amorphous InGaZnO4 (cooled at 3 K/ps), O atom (bonded to 2 Ga and 1 Zn; 1.51 Å from the defect) at interstitial H (charge -1; as a hydroxyl; nearest metals Ga at 2.4 Å, Zn at 2.6 Å, Ga at 2.6 Å, In at 2.7 Å and In at 2.9 Å) by HSE06 on r2SCAN geometries (remark: such values missed their lab check; a learned potential made the glass; metals trap two of the electrons, and in HSE06 such forms are almost never as stable as charge +1; includes a lasting rearrangement of the glass) -> ¹⁷O C_Q 3.86 MHz